Simulation summary

1. reaction Al(acac)(CH3)* → Al(acac)* + CH3* on Al-terminated θ-CuAl2(001), acac: acetylacetonate: harmonic transition-state theory on r²SCAN+rVV10//rev-vdW-DF2 (remark: the same calculation in rev-vdW-DF2 missed its lab check on barriers; the surface itself rearranges) log10 of the backward rate constant in s⁻¹ (300 °C, per site at unit coverages) 8.7
2. elementary step SiH3OC(CH3)(CHC(CH3)(O))* → SiH2OC(CH3)(CHC(CH3)(O))* + H* over the Si-terminated CoSi2(111) slab: harmonic transition-state theory on RPBE//rev-vdW-DF2 (remark: the saddle is mainly another motion than the bond's breaking) log10 of the backward rate constant in s⁻¹ (300 °C, per site at unit coverages) 2.0, log10 of the reaction probability per collision from the gas (300 °C) -13.9
3. elementary step SiH3CH3* → CH3* + SiH3* on Si-terminated RhSi(011) in the MnP structure (b < a < c setting): harmonic transition-state theory on RPBE//rev-vdW-DF2 log10 of the backward rate constant in s⁻¹ (300 °C, per site at unit coverages) -12.1, log10 of the reaction probability per collision from the gas (300 °C) -21.6
4. hydrogen abstraction from CH3CH2OH* by acac*, yielding CH3CH2O* and Hacac*, on Mo(110), Hacac: acetylacetone (enol), acac: acetylacetonate: harmonic transition-state theory on r²SCAN+rVV10//rev-vdW-DF2 (remark: the same calculation in rev-vdW-DF2 missed its lab check on barriers) log10 of the backward rate constant in s⁻¹ (300 °C, per site at unit coverages) 8.0
5. Langmuir–Hinshelwood step RuF5* + Si(CH3)3* → RuF4* + SiF(CH3)3* on Ru(0001): harmonic transition-state theory on r²SCAN+rVV10//rev-vdW-DF2 (remark: the same calculation in rev-vdW-DF2 missed its lab check on barriers; further bonds break past the saddle) log10 of the backward rate constant in s⁻¹ (300 °C, per site at unit coverages) 2.0
6. the reaction CH2NH2* → CHNH2* + H* on Si-terminated tetragonal MoSi2(112): harmonic transition-state theory on rev-vdW-DF2 (remark: this method missed its lab check on barriers; the surface itself rearranges) log10 of the backward rate constant in s⁻¹ (300 °C, per site at unit coverages) 2.7
7. reaction Ir(CH3C(O)CHC(CH2)O)(CO)2* → Ir(CO)2* + CH3C(O)CHC(CH2)O* on Si-terminated IrSi(011) (axes b < a < c): harmonic transition-state theory on optB88-vdW//rev-vdW-DF2 (remark: the same calculation in rev-vdW-DF2 missed its lab check on barriers) log10 of the backward rate constant in s⁻¹ (300 °C, per site at unit coverages) 0.2
8. the reaction Cl2* → 2 Cl* on Si-terminated C49-TiSi2(021) (axes a < c < b): harmonic transition-state theory on optB88-vdW//rev-vdW-DF2 (remark: the same calculation in rev-vdW-DF2 missed its lab check on barriers; no saddle, as the path falls straight to the products; a reactant or product has no intact minimum) log10 of the backward rate constant in s⁻¹ (300 °C, per site at unit coverages) -20.0